Crystal, Symmetry, Case, Theory, Result
La₂URu₂, C2/c, -, r²SCAN, ΔE_f -0.38 eV per atom
SmNiGa(010) slab, Pnma, -, "RPA, on RPBE's structures", hydrogen adsorption energy in the random phase approximation -0.54 eV
Zr3SnO8, P1, -, r²SCAN, electronic dielectric constant 4.70; frequency of the lowest Γ-point optical mode 107 cm-1; frequency of the highest optical mode at the Γ point (LO–TO splitting included) 778 cm-1
ScTiN2, R-3m, -, r²SCAN, ΔE_f -2.06 eV per atom
vanadium, Im3̄m, NSP calculation, r2SCAN+rVV10, ΔE_f 0.00 eV per atom
NiAs-type ScTe, P63/mmc, (10-10) surface, r²SCAN, specific surface energy 0.64 J/m²
BaMg₃Cd₈Te₁₂, P1, -, HSEsol, ΔE_f -0.73 eV per atom
Mg₄Ni, P4/nbm, -, r²SCAN, net spin moment 0.00 μB/atom
Fe₉Ir₃B₄, Pm, -, r²SCAN, atomic volume 10.6 Å3/atom
Cu₄Ge, I4/m, interstitial Ni (Niᵢ), r²SCAN, excess volume of the cell with one added Ni atom over the pristine cell 19.5 Å^3; M_tot(host cell + one Ni atom) − M_tot(host cell) 0.00 Bohr magnetons
FeCo4, I4/m, -, r²SCAN, mean E_vac for a set of vacancies 1.77 eV
Sc₂ZnN, Cmcm, -, r2SCAN+rVV10, density ρ 4.71 g/cm3; energy relative to competing phases 58 meV per atom; cohesion energy 5.00 eV per atom; Fermi-level density of states 0.43 per eV per atom